{"compound": "aluminium nitride", "system": "Mg_Al–Y_Al center, charge +1, spin 1, about C1 symmetry, nucleus: Al with 4 N at 1.86 to 1.90 Å, 3.31 Å from the atom with the most spin", "method": "PBEsol on HSE06 geometries", "remark": "the isotropic part lacks core polarization", "²⁷Al isotropic hyperfine coupling constant [MHz]": -8.91, "²⁷Al dipolar hyperfine coupling b (A∥ = a_iso + 2b) [MHz]": 0.22}
{"compound": "alpha-Al2O3", "space_group": "R-3c", "system": "Ga on Al's site next to Hf on Al's site, charge 0, spin 1/2, about C3 symmetry, nucleus: Al with 6 O at 1.80 to 2.00 Å, 3.79 Å from the atom with the most spin, mean of 3 alike", "method": "PBEsol on HSE06 geometries", "remark": "this charge is never the stable one; the isotropic part lacks core polarization", "²⁷Al isotropic hyperfine coupling constant [MHz]": 14.9, "²⁷Al dipolar hyperfine coupling b (A∥ = a_iso + 2b) [MHz]": 0.80}